Calculated properties

Measurements on Rh (Fm-3m) find a density of 12.41 g/cm³ (wrought metal) and a cohesive energy of 138 kcal/mol (heat of atomization). Within r²SCAN, Rh [Amm2] is found to have a D_calc of 11.53 g/cm^3, a cohesive energy of 5.23 eV per atom and a density of states at the Fermi energy of 1.49 per eV per atom.
BaCN2 [R3c] was studied in HSE, where its calculated energy gap equals 3.83 eV.
Within r²SCAN, In2(CN2)3(01-12) surface [R-3c] is found to have an ionization potential of 6.64 eV.
Within r²SCAN+rVV10, Sr9Bi2Te6 [P-31m] is found to have a D_calc of 4.77 g/cm^3, an energy relative to competing phases of 86 meV/atom and a cohesive energy of 3.91 eV per atom.
Within HSE06+D3, Hg2InGa2AlS8 [P2] is found to have a net magnetic moment μ of 0.00 μ_B/atom.
Within r²SCAN, AcAl4 [P-6m2] is found to have a D_calc of 4.73 g/cm^3, an energy relative to competing phases of 65 meV/atom, a cohesive energy of 3.86 eV per atom and a density of states at the Fermi energy of 0.36 per eV per atom.
Within HSE, SrNb2O4 [Pbcm] is found to have a volume per atom of 13.3 Å^3/atom.
Within r²SCAN, Sc2HfO4S [R-3m] is found to have a volume per atom of 12.5 Å^3/atom.
Ba5Nb5O14 [P2/m] was studied in r²SCAN, where its elongation of the equilibrium crystal shape equals 1.02, its Wulff shape flatness equals 1.09, its percentage of total facet area from the dominant form in the equilibrium morphology equals 16 %, its average surface energy γ_avg of the Wulff particle equals 1.24 J m-2, its E_form (5 nm NP) equals -2.828 eV per atom and its sphericity of the equilibrium crystal shape equals 0.94.
Within r²SCAN, LuPtAs(10-12) surface [P-6m2] is found to have a γ_surf of 1.16 J m-2.
CuGa4As3Te2(100) surface [I-4m2] was studied in r²SCAN+rVV10, where its γ_surf equals 0.73 J m-2.
Within r²SCAN+rVV10, AuAl3P2Te2 [P-4m2] is found to have a D_calc of 4.99 g/cm^3, an energy relative to competing phases of 84 meV/atom and a cohesive energy of 3.85 eV per atom.
Ga4AsP3 [P-43m] was studied in r²SCANh, where its enthalpy of formation equals -0.53 eV per atom.
As measured, Zr3N4 (cubic (c-Zr3N4), I-43d) has a density of 7.15 g/cm³. Zr3N4 [I4/mmm] was studied in r²SCAN, where its D_calc equals 5.96 g/cm^3, its cohesive energy equals 6.75 eV per atom and its density of states at the Fermi energy equals 0.191 per eV per atom.
SrLaScSiO6 [R3] was studied in r²SCAN, where its enthalpy of formation equals -3.49 eV per atom.
Within HSEsol, Mg11Hg4PdTe16 [I-42m] is found to have a volume per atom of 32.7 Å^3/atom.